Q: What does DFT-r2SCAN give for Ba5In3Ga2Sn in P-6m2?
A: The single-crystal elastic constant C11 is 55.2 GPa, the single-crystal elastic constant C12 is 19.5 GPa, the single-crystal elastic constant C13 is 15.8 GPa, the single-crystal elastic constant C33 is 69.6 GPa and the single-crystal elastic constant C44 is 17.3 GPa.

Task: estimate the DFT-r2SCAN result for La2MgZn3Ga4 in P-4m2.
Answer: intensity reflection coefficient at 450 nm 57 %, intensity reflection coefficient at 550 nm 56 %, intensity reflection coefficient at 633 nm 59 % and intensity reflection coefficient at 650 nm 59 %

Task: estimate the r2SCAN shifted to the HSE06 gap result for RbAsClF3 in P-1.
Answer: E_onset (direct absorption, α = 1/μm) 5.93 eV, calculated onset energy in excess of the band gap E_g 0.09 eV, E_onset (direct absorption, α = 10/μm) 5.93 eV, α_direct at λ = 589 nm 0.00 per μm and ideal solar cell efficiency for a 0.5 μm thick absorber with direct absorption only 0.0 %

Q: What does r2SCAN+rVV10 give for CaAgBiTe3 in P21/m?
A: The m_h* along b is 0.27 m₀ and the a-axis hole effective mass is 3.0 m₀.

Q: What does r2SCAN+rVV10 give for Cs3AgPb2Br9 in P-3m1?
A: The Ag–Br nearest-neighbor distance is 2.73 Å, the Pb–Br nearest-neighbor distance is 2.86 Å and the Cs–Br nearest-neighbor distance is 3.98 Å.

Q: What does DFT-r2SCAN give for Hf2Zr2C3 in C2/m?
A: The single-crystal elastic constant C11 is 349 GPa, the single-crystal elastic constant C12 is 89.0 GPa, the single-crystal elastic constant C13 is 96.4 GPa, the single-crystal elastic constant C22 is 402 GPa, the single-crystal elastic constant C23 is 86.4 GPa and the single-crystal elastic constant C33 is 368 GPa.

Task: estimate the DFT-r2SCAN result for Sc2CrRh5B2 in P4/mbm.
Answer: compression modulus 199 GPa

Task: estimate the r2SCAN shifted to the HSE06 gap result for YbClF in P4/nmm.
Answer: real part of the refractive index at 589 nm with the electric field perpendicular to c 1.94 and refractive index at 589 nm for light polarized along c 1.86

Q: What does DFT-r2SCAN give for LaCrFeP2 in I-4m2?
A: The calculated VBM–CBM gap is 0.00 eV.

Task: estimate the r2SCAN+U result for MgFeRhO4 in P4122.
Answer: calculated minimum vertical gap between the valence and conduction bands 1.52 eV

Q: What does DFT-r2SCAN give for Pd8Si2Se in C2/m?
A: The enthalpy of formation is -0.49 eV per atom.

Q: What does DFT-r2SCAN give for NaPb2NpO6 in P21/c?
A: The average volume of sodium atoms by Bader partitioning is 8.5 Å3, the average volume of lead atoms by Bader partitioning is 22.4 Å3, the average volume of neptunium atoms by Bader partitioning is 13.1 Å3 and the average volume of oxygen atoms by Bader partitioning is 15.1 Å3.

Q: What does r2SCAN+U give for Y3Mn2Sb3O14 in R-3m?
A: The hole eff. mass (ab plane) is 17 m₀ and the hole effective mass along [001] is 6.1 m₀.

Q: What does DFT-HSE06 give for PuTe (plutonium telluride) in Pm-3m?
A: The calculated band gap in one spin channel is 1.22 eV.

Task: estimate the r2SCAN+rVV10 result for C4H8Cl2GeO2 in C2/c.
Answer: calculated VBM–CBM gap 4.38 eV

Q: What does DFT-r2SCAN give for Ba2Mg3Ga2 in C2/m?
A: The Ba 5p orbital occupancy per atom is 6.0, the occupied Ba 5p band centre relative to E_F is -14.03 eV, the Ga 4s orbital occupancy per atom is 1.7, the occupied Ga 4s band centre relative to E_F is -5.91 eV, the Ga 4p orbital occupancy per atom is 3.4 and the occupied Ga 4p band centre relative to E_F is -1.65 eV.

Q: What does r2SCAN+SOC give for Tl3TeO3F3 in R3m?
A: The r2SCAN gap with SOC is 3.14 eV.

Q: What does DFT-HSE06 give for Ca2LuSbO6 in C2/m?
A: The calculated VBM–CBM gap is 5.53 eV.

Q: What does r2SCAN+rVV10 give for Fe2TaTe3 in P21/m?
A: The magnitude of the Ta spin magnetic moment with spin-orbit coupling is 0.39 μ_B and the total spin magnetization with SOC is 4.74 μB per formula unit.

Q: What does DFT-r2SCAN give for Y3InB in Pm-3m?
A: The cell volume per atom is 25.7 Å3/atom.

Q: What does DFT-r2SCAN give for Pt7Au in Fm-3m?
A: The cell volume per atom is 15.5 Å3/atom.

Task: estimate the DFT-r2SCAN result for ZnMnZrS4 in Imma.
Answer: compression modulus 76 GPa

Q: What does DFT-r2SCAN give for Mg6VH16 in Fm-3m?
A: The cell volume per atom is 8.9 Å3/atom.

Task: estimate the r2SCAN+rVV10 result for AlPS4 in P-42c.
Answer: hole eff. mass (ab plane) 2.1 m₀ and hole effective mass along [001] 1.1 m₀